Simulation summary

a-Al2O3 with an OH site density of 7.2 sites/nm², WOCl4 adsorbed on a full inhibitor layer of (dimethylamino)trimethylsilane (bound by SiMe3(NMe2) + H* → SiC3H9* + C2H7N; 2.7 per nm²), surface cell area 1.11 nm² by optB88-vdW//r2SCAN+rVV10 (remark: not checked against measurements; one patch of a glass that a learned potential made; the slab has a lower form) => molecular adsorption energy (negative if bound) -0.88 eV
clean Ru(0001) surface, reaction HfCp2Me2 → C12H15Hf* + H* (by C-H scission; HfCp2Me2 = bis(cyclopentadienyl)dimethylhafnium) at a full inhibitor layer of acetylacetone (enol) (bound by Hacac → C5H7O2* + ½ H2; 2.5 per nm²), less one molecule per cell,, surface cell area 1.57 nm² by rev-vdW-DF2//r2SCAN+rVV10 (remark: not checked against measurements) => transition-state energy (relative to the separated reactants) -0.06 eV, activation barrier (from the adsorbed state) 0.85 eV, shift of the transition-state energy by the inhibitor (inhibited less uninhibited surface, each at its best site) 0.97 eV, reaction energy (from the separated reactants to the adsorbed products) -0.80 eV
disordered RuO2 layer on Ru(0001), with 3.8 OH per nm² (a model of ruthenium's native oxide), reaction hexyne → C6H9* + H* (by C-H scission; hexyne = 3-hexyne), 1.57 nm² cell by r2SCAN+rVV10 (remark: one patch of a glass that a learned potential made) => Bader charge of the reacting Ru atom at the transition state 1.55 e, Bader charge of the reacting O atom at the transition state -0.94 e, Bader charge of the reacting C atom at the transition state -0.08 e, Bader charge of the reacting H atom at the transition state 0.46 e
native cobalt oxide, modelled as wurtzite CoO(0001) with 5.7 bridging OH/nm², reaction O-H* + Ru(tmm)(CO)3 → O-Ru(CO)3(tmm·H)* (Ru(tmm)(CO)3 = tricarbonyl(trimethylenemethane)ruthenium) at a full inhibitor layer of ethanol (bound by EtOH + OH* → C2H5O* + H2O; 5.7 per nm²), less one molecule per cell,, surface cell area 1.40 nm² by HSE06-D3(BJ)//r2SCAN+rVV10 (remark: not checked against measurements; a product has no bond to the surface, and might desorb; a surface atom is drawn up, over an unknown barrier; other bonds change too) => reaction energy (from the separated reactants to the adsorbed products) 1.14 eV
Co(0001)-(1×1)-H with H in fcc sites, reaction Ru(EtCp)2 → C14H17Ru* + H* (by C-H scission; Ru(EtCp)2 = bis(ethylcyclopentadienyl)ruthenium), 0.84 nm² slab cell, gas phase at 10 Pa by transition-state theory on rev-vdW-DF2//r2SCAN+rVV10 (remark: this method missed its lab check on sticking probabilities; another reaction may be faster; crowded by its periodic images) => Arrhenius activation energy of the reaction from the adsorbed state (250 °C) 1.91 eV, log10 of the rate constant of the reaction from the adsorbed state in s⁻¹ (250 °C) -5.8, log10 of the reverse rate constant in s⁻¹ (250 °C) 12.9, log10 of the reaction probability per collision (250 °C) -15.4
clean TiN (100) facet, reaction [C6H6N]* + GaMe3 → Me* + [C6H6N]GaMe2 (GaMe3 = trimethylgallium) at a full inhibitor layer of aniline (bound by aniline → C6H6N* + ½ H2; 4.5 per nm²), less one molecule per cell,, 1.78 nm² slab cell, gas phase at 10 Pa by transition-state theory on rev-vdW-DF2//r2SCAN+rVV10 (remark: not checked against measurements; with estimated vibrations) => log10 of the net rate per site in s⁻¹, ignoring competing reactions (150 °C) -10.6, log10 of the net rate per site in s⁻¹, ignoring competing reactions (250 °C) -7.6, log10 of the net rate per site in s⁻¹, ignoring competing reactions (350 °C) -5.5
bare amorphous HfO2 substrate, tricarbonyl(trimethylenemethane)ruthenium adsorbed, 1.19 nm² slab cell, gas phase at 10 Pa by transition-state theory on ωB97M-V//r2SCAN+rVV10 (remark: not checked against measurements; one patch of a glass that a learned potential made; the adsorbed molecule has a nearly broken bond) => log10 of the equilibrium fractional coverage by the intact molecule, ignoring reactions (250 °C) -3.8
(0001) face of beta-Si3N4 carrying 6.0 silicon-hydrogen bonds and 6.0 NH groups per square nanometre, reaction Si-H* + Hf(NMe2)4 → Si-NMe2* + HfH(NMe2)3 (Hf(NMe2)4 = tetrakis(dimethylamido)hafnium), 1.50 nm² slab cell, gas phase at 10 Pa by transition-state theory on ωB97M-V//r2SCAN+rVV10 (remark: r2SCAN+rVV10 missed its lab check on sticking probabilities; with estimated vibrations) => log10 of the net rate per site in s⁻¹, ignoring competing reactions (150 °C) -11.8, log10 of the net rate per site in s⁻¹, ignoring competing reactions (250 °C) -10.9, log10 of the net rate per site in s⁻¹, ignoring competing reactions (350 °C) -10.3, log10 of the net rate per site in s⁻¹, ignoring competing reactions (450 °C) -9.8
clean NiAl (110) facet, reaction [C4H9S]* + Ru(EtCp)2 → EtCp* + [C4H9S]Ru(EtCp) (Ru(EtCp)2 = bis(ethylcyclopentadienyl)ruthenium) at a full inhibitor layer of butanethiol (bound by BuSH → C4H9S* + ½ H2; 6.5 per nm²), surface cell area 0.92 nm² by r2SCAN+rVV10 (remark: not checked against measurements; a surface atom is drawn up, over an unknown barrier; an inhibitor lifts off the surface, over an unknown barrier; crowded by its periodic images; from a constrained structure, not a true saddle) => activation barrier (from the adsorbed state) 5.45 eV
product state of O-H* + Ru(dmpd)2 → O-Ru(dmpd)* + Hdmpd on amorphous Ta2O5 with 4.7 OH per nm², reaction Ru(dmpd)* + H2 → RuH* + Hdmpd, surface cell area 1.27 nm² by HSE06-D3(BJ)//r2SCAN+rVV10 (remark: not checked against measurements; one patch of a glass that a learned potential made; the precursor's own reaction is doubtful; the reference surface relaxed to a lower form; the slab has a lower form) => reaction energy (from the separated reactants to the adsorbed products) -0.30 eV, reaction energy (from the separated reactants to the separated products) 2.92 eV, reaction energy (from the separated reactants to the separated products, with the surface annealed) 2.13 eV, desorption energy of the gaseous product 3.22 eV
4H-SiC(0001), with one OH on each top Si atom, methoxo(methyl)bis(methylcyclopentadienyl)hafnium adsorbed, 0.98 nm² cell by r2SCAN+rVV10 (remark: on the hexagonally stacked one of this polytype's two terraces) => change in the cell's dipole moment on adsorption (positive if its positive end points outward) -0.24 e Å, zero-point correction to the adsorption energy 0.03 eV, harmonic entropy of adsorption (250 °C, 1 bar) -207 J/(mol K)
clean Cu(111) surface, reaction [C3H7O]* + HfCp(NMe2)3 → NMe2* + [C3H7O]Hf(C5H5)(NMe2)2 (HfCp(NMe2)3 = (cyclopentadienyl)tris(dimethylamido)hafnium) at a full inhibitor layer of isopropanol (bound by iPrOH → C3H7O* + ½ H2; 3.4 per nm²), less one molecule per cell,, 1.48 nm² slab cell, gas phase at 10 Pa by transition-state theory on optB88-vdW//r2SCAN+rVV10 (remark: not checked against measurements; a lower path may exist; with estimated vibrations) => log10 of the net rate per site in s⁻¹, ignoring competing reactions (150 °C) -11.3, log10 of the net rate per site in s⁻¹, ignoring competing reactions (250 °C) -10.1, log10 of the net rate per site in s⁻¹, ignoring competing reactions (350 °C) -9.4
H/Ge(100)-(2×1) at one H per dimer atom, AsH3 adsorbed, surface cell area 1.28 nm² by rev-vdW-DF2//r2SCAN+rVV10 (remark: not checked against measurements) => molecular adsorption energy (negative if bound) -0.19 eV
bare Mo(110), inhibitor layer of benzenethiol (bound by PhSH → C6H5S* + ½ H2), 1.54 nm² cell by RPBE//r2SCAN+rVV10 (remark: r2SCAN+rVV10 missed its lab check on layers' densities and losses) => saturation coverage (until sites run out or further molecules gain over 2.0 eV less than the first) 2.0 molecules per nm²
CoSi2(111) terminating in a Si-Co-Si sandwich layer, without adsorbates, reaction [C6H6N]* + MoCl5 → Cl* + [C6H6N]MoCl4 at a full inhibitor layer of aniline (bound by aniline → C6H6N* + H*; 3.6 per nm²), surface cell area 1.10 nm² by r2SCAN+rVV10 (remark: not checked against measurements) => reaction energy (from the separated reactants to the adsorbed products) 0.35 eV, reaction energy (from the separated reactants to the separated products) 0.03 eV
bare TiC(100), reaction HfCp(NMe2)3 → Hf(C5H5)(NMe2)2* + NMe2* (HfCp(NMe2)3 = (cyclopentadienyl)tris(dimethylamido)hafnium), 1.21 nm² cell by rev-vdW-DF2//r2SCAN+rVV10 (remark: not checked against measurements) => reaction energy (from the separated reactants to the adsorbed products) -1.72 eV